First-principles data

With G0W0@ωB97X-D3(BJ)//ωB97X-D3(BJ), we obtain for gaseous GaH(NH2) (name: amidohydridogallium) (remark: not checked against measurements) an IE of occupied level 1, numbered from the top with degenerate levels merged of 8.0 eV, an IE of occupied level 2, numbered from the top with degenerate levels merged of 9.9 eV, an IE of occupied level 3, numbered from the top with degenerate levels merged of 11.6 eV, an IE of occupied level 4, numbered from the top with degenerate levels merged of 12.3 eV, an IE of occupied level 5, numbered from the top with degenerate levels merged of 15.0 eV and an IE of occupied level 6, numbered from the top with degenerate levels merged of 15.5 eV. With LAK on r2SCAN geometries, we obtain for an O atom (of a hydroxyl; neighbours Zn at 2.00 Å (which has 4 O), Zn at 2.01 Å (4 O), Zn at 2.07 Å (5 O); H at 0.968 Å; 0.97 Å from the defect) at an O vacancy holding two H (charge +2; as one H on metal and a hydroxyl; the missing O was bonded to 3 In and 1 Zn; nearest metals Zn at 1.7 Å, In at 2.0 Å, In at 2.6 Å, In at 3.0 Å and In at 3.6 Å) in amorphous In-Zn oxide (In:Zn = 1:3) (remark: such values missed their lab check; a learned potential made the glass) a ¹⁷O quadrupole coupling constant (C_Q) of -6.67 MHz and a quadrupole asymmetry parameter η of 0.05.